Computed values

the aqueous cleavage of the Si-O bond of Si(OH)3-OSiH3 (a cluster model of SiO2) by acid hydrolysis with H3O⁺, 3 further explicit waters, etchant at 1 mol/L, associative path
functional: ωB97M-V/C-PCM//B3LYP-D4
remark: this method missed its lab check; probably too high, as the hydronium must stay beside the bond
Gibbs energy barrier at 25 °C (largest rise from the reactants or any minimum reached first): 84.5 kJ/mol
log10 of the Eyring rate per bond in s⁻¹ (25 °C, 1 mol/L of etchant): -2.0

the aqueous cleavage of the Zn-O bond of Zn(OH)(H2O)2-OZn(OH)(H2O)2 (a cluster model of an oxide of In, Ga, Zn or Sn, such as IGZO or ITO) by HCl, 3 further explicit waters, etchant at 1 mol/L, its parts already together, a path on which the metal first binds the new group
functional: PBE0-D3(BJ)/SMD//B3LYP-D4
remark: this method missed its lab check; the metal has fewer neighbors than in many solids, so may react far more easily than its film; the metal may hold too few waters; ωB97M-V's barriers on metals are below measured ones; forms with a further bridge, which can be much lower, were left out
Gibbs energy barrier at 25 °C (largest rise from the reactants or any minimum reached first): 46.7 kJ/mol
log10 of the Eyring rate per bond in s⁻¹ (25 °C, 1 mol/L of preassociated etchant): 4.6

HF2⁻ attack on SiH2(GeH3)–H (molecular model of SiGe) in water with rupture of the Si–H bond, 3 further explicit waters, etchant at 1 mol/L, associative path
functional: ωB97M-V/SMD//B3LYP-D4
remark: this method missed its lab check
Gibbs energy barrier at 25 °C (largest rise from the reactants or any minimum reached first): 73.1 kJ/mol
log10 of the Eyring rate per bond in s⁻¹ (25 °C, 1 mol/L of etchant): 0.0
log10 of the second-order Eyring rate constant per bond in L mol⁻¹ s⁻¹ (25 °C, dilute limit): 0.0

aqueous cleavage of the Si-O bond of SiH-O at a corner of the cage Si4O6, whose other corners bear H (a cluster model of hydrogen silsesquioxane) by water, 3 further explicit waters, in pure water, associative path
functional: ωB97M-V/C-PCM//B3LYP-D4
remark: this method missed its lab check
Gibbs energy barrier at 25 °C (largest rise from the reactants or any minimum reached first): 65.6 kJ/mol
log10 of the Eyring rate per bond in s⁻¹ (25 °C, in pure water): 1.3

the aqueous cleavage of the Si-O bond of Si(OH)3-OH by HF with HCl, 3 further explicit waters, etchant at 1 mol/L, its parts already together, an alternative to the lowest path found, associative path
functional: DLPNO-CCSD(T)/CBS//B3LYP-D4 plus ωB97M-V/SMD solvation
remark: this method missed its lab check
Gibbs energy barrier at 25 °C (largest rise from the reactants or any minimum reached first): 67.8 kJ/mol

OH⁻-induced splitting of In(OH)F(H2O)-OIn(OH)2(H2O) (In2O3 model cluster) at its In–O bond under aqueous conditions, 3 further explicit waters, etchant at 1 mol/L, hydrolysis
functional: r2SCAN-D4/SMD//B3LYP-D4
remark: this method missed its lab check; the metal has fewer neighbors than in many solids, so may react far more easily than its film; the metal may hold too few waters; ωB97M-V's barriers on metals are below measured ones; forms with a further bridge, which can be much lower, were left out
Gibbs energy barrier at 25 °C (largest rise from the reactants or any minimum reached first): 29.7 kJ/mol
log10 of the Eyring rate per bond in s⁻¹ (25 °C, 1 mol/L of etchant): 7.6

the aqueous cleavage of the Si-Si bond of Si(GeH3)(SiH3)(OH)-SiH3 (a cluster model of SiGe) by water, 3 further explicit waters, in pure water, an alternative to the lowest path found, associative path
functional: ωB97M-V/SMD//B3LYP-D4
remark: this method missed its lab check
Gibbs energy barrier at 25 °C (largest rise from the reactants or any minimum reached first): 108.3 kJ/mol

Si(OH)-NH + HF reaction (aq, Si–N cleavage, corner site of the Si4(NH)6 cage model of silicon nitride, other corners bearing H), 3 further explicit waters, etchant at 1 mol/L, associative path
functional: r2SCAN-D4/SMD//B3LYP-D4
remark: this method missed its lab check; ωB97M-V's Si-N barriers are far below those from measured etch rates
Gibbs energy barrier at 25 °C (largest rise from the reactants or any minimum reached first): 19.8 kJ/mol
log10 of the Eyring rate per bond in s⁻¹ (25 °C, 1 mol/L of etchant): 9.3

the aqueous cleavage of the Al-N bond of Al(OH)2(H2O)-NHAl(OH)2(H2O) (a cluster model of AlN) by H2PO4⁻, 3 further explicit waters, etchant at 1 mol/L, a path on which the metal first binds the new group
functional: ωB97M-V/SMD//B3LYP-D4
remark: this method missed its lab check; the metal has fewer neighbors than in many solids, so may react far more easily than its film; the metal may hold too few waters; ωB97M-V's barriers on metals are below measured ones; forms with a further bridge, which can be much lower, were left out
Gibbs energy barrier at 25 °C (largest rise from the reactants or any minimum reached first): 44.0 kJ/mol
log10 of the Eyring rate per bond in s⁻¹ (25 °C, 1 mol/L of etchant): 5.1

the aqueous cleavage of the Si-H bond of Si(OH)F2-H by HF2⁻, 3 further explicit waters, etchant at 1 mol/L, associative path
functional: ωB97M-V/SMD//B3LYP-D4
remark: this method missed its lab check
Gibbs energy barrier at 25 °C (largest rise from the reactants or any minimum reached first, even off the path): 57.7 kJ/mol
log10 of the Eyring rate per bond in s⁻¹ (25 °C, 1 mol/L of etchant): 2.7
log10 of the second-order Eyring rate constant per bond in L mol⁻¹ s⁻¹ (25 °C, dilute limit): 5.9

the aqueous cleavage of the In-N bond of In(OH)2(H2O)-NHIn(OH)2(H2O) (a cluster model of InN) by H3PO4, 3 further explicit waters, etchant at 1 mol/L, an alternative to the lowest path found, a path on which the metal first binds the new group
functional: ωB97M-V/SMD//B3LYP-D4
remark: this method missed its lab check; the metal has fewer neighbors than in many solids, so may react far more easily than its film; the metal may hold too few waters; ωB97M-V's barriers on metals are below measured ones; forms with a further bridge, which can be much lower, were left out
Gibbs energy barrier at 25 °C (largest rise from the reactants or any minimum reached first): 84.7 kJ/mol

the aqueous cleavage of the Si-N bond of Si(NH2)2(OH)-NHSiH3 (a cluster model of silicon nitride) by HF2⁻, 3 further explicit waters, etchant at 1 mol/L, an alternative to the lowest path found, associative path
functional: ωB97M-V/SMD//B3LYP-D4
remark: this method missed its lab check; ωB97M-V's Si-N barriers are far below those from measured etch rates
Gibbs energy barrier at 25 °C (largest rise from the reactants or any minimum reached first): 86.0 kJ/mol

the aqueous cleavage of the Si-O bond of Si(OH)3-OPO(OH)2 (a cluster model of phosphosilicate glass) by OH⁻, 3 further explicit waters, etchant at 1 mol/L, associative path
functional: ωB97M-V/C-PCM//B3LYP-D4
remark: this method missed its lab check
Gibbs energy barrier at 25 °C (largest rise from the reactants or any minimum reached first): 45.1 kJ/mol
log10 of the Eyring rate per bond in s⁻¹ (25 °C, 1 mol/L of etchant): 4.9

hydrolytic cleavage of the silicon–germanium bond of the SiGe model compound SiH2(GeH3)-GeH3 by H3O⁺ in aqueous acid, 3 further explicit waters, etchant at 1 mol/L, direct path with no adduct
functional: LC-ωPBE-D3(BJ)/SMD//B3LYP-D4
remark: this method missed its lab check; probably too high, as the hydronium must stay beside the bond; ωB97M-V's barriers for Ge and SiGe are far above those from measured etch rates
Gibbs energy barrier at 25 °C (largest rise from the reactants or any minimum reached first): 177.4 kJ/mol
log10 of the Eyring rate per bond in s⁻¹ (25 °C, 1 mol/L of etchant): -18.3

aqueous reaction between the HF2⁻ anion and Si(OH)3-CH2SiH3 (a cluster analogue of SiC or SiCO) that breaks the Si–C linkage, 3 further explicit waters, etchant at 1 mol/L, an alternative to the lowest path found, dissociative path
functional: DLPNO-CCSD(T)/CBS//B3LYP-D4 plus ωB97M-V/SMD solvation
remark: this method missed its lab check
Gibbs energy barrier at 25 °C (largest rise from the reactants or any minimum reached first): 182.9 kJ/mol

H3PO4-mediated hydrolytic cleavage of the Si–Si bond of the silicon model cluster SiH(SiH3)2-SiH3 in water, 3 further explicit waters, etchant at 1 mol/L, associative path
functional: ωB97M-V/C-PCM//B3LYP-D4
remark: this method missed its lab check
Gibbs energy barrier at 25 °C (largest rise from the reactants or any minimum reached first): 171.3 kJ/mol
log10 of the Eyring rate per bond in s⁻¹ (25 °C, 1 mol/L of etchant): -17.2